First-principles data

ScGa3Al2N6 [R3] by r2SCANh => theoretical widest gap near the Fermi level 3.927 eV, theoretical gap between filled and empty levels 3.927 eV
B2 RhIn, Si-on-In substitution, 3.7% Si-doped by HSE06 => density of states within about 0.4 eV of the Fermi level 0.431 states/eV per atom
AgH3NBr [P21/m, monoclinic], (010) facet, 5.9 Å thick by PBEsol => electron affinity 2.57 eV
ordered Zr0.5Ti0.5S2 [P2/m, monoclinic] by HSE06+D3 => mean electron effective mass 0.58 m_e
Ba2Rh [P-3m1, trigonal], neutral Rh vacancy defect, periodic cell with 27 atoms by PBEsol => density of states within about 0.4 eV of the Fermi level 0.701 states/eV per atom
HgAsP [R3m, rhombohedral], (11-20) facet, 7.0 Å thick by PBEsol => electron affinity 4.66 eV
IrRh2CoAl4 [R-3m, rhombohedral], (10-10) facet, 3.6 Å thick by PBEsol => net magnetic moment 0.12 μB/atom
Ba2Ca2SbBiS [I4mm, tetragonal] by LDA => formation energy -1.43 eV/atom
VPd [Pnma, orthorhombic], (100) facet, 4.6 Å thick by r2SCAN => work function 4.54 eV
Sc3Si5 [P1, triclinic], neutral interstitial H atom, 32-atom host supercell, Si-rich regime by PBEsol => formation energy 0.11 eV
Ba5Zn6 [P-6m2, hexagonal] by optB86b-vdW (remark: doubtful: it includes the strain energy of another functional's geometry) => formation energy -0.19 eV/atom
Ti5Al2C3 [R-3m, rhombohedral], Si-on-Al substitution, 1-in-8 replacement by PET-MAD-S 1.6 (machine-learned potential) => substitution energy -0.24 eV